[PBEsol] GaSe, neutral Ga-on-Se antisite in a sheet, 32-atom cell, Se-rich: ΔEf = 4.05 eV